Computed values

the protolytic elimination of HF from InF3 + PH3 to form In(PH2)F2 in the gas phase was studied in CCSD(T)//ωB97X-D3(BJ) (remark: the same calculation in ωB97M-V missed its lab check on activation energies; its basis overbinds saddles with such heavy atoms, so the barrier is probably too low), where its activation enthalpy at 298 K (from separated reactants, singlet path) equals 10.2 kJ/mol.
the ligand-exchange pathway from TaBr5 + GeH4 to TaHBr4 + GeH3Br in the gas phase was studied in PW6B95-D3(BJ)//ωB97X-D3(BJ) (remark: not checked against measurements), where its activation enthalpy at 298 K (from separated reactants, singlet path) equals 73.2 kJ/mol.
the gas-phase proton-transfer ligand exchange between SiF2(CH3)(N(CH3)2) and HF forming SiF3N(CH3)2 + CH4 was studied in PW6B95-D3(BJ)//ωB97X-D3(BJ) (remark: the same calculation in ωB97M-V missed its lab check on activation energies), where its activation enthalpy at 298 K (from separated reactants, singlet path) equals 123.4 kJ/mol.
Within ωB97M-V//ωB97X-D3(BJ), the protolytic elimination of HCl from Sn(CH3O)Cl3 + CH3OH to form Sn(CH3O)2Cl2 in the gas phase (remark: this method missed its lab check on activation energies; the saddle lies below the separated products) is found to have an activation enthalpy at 298 K (from separated reactants, singlet path) of 39.8 kJ/mol.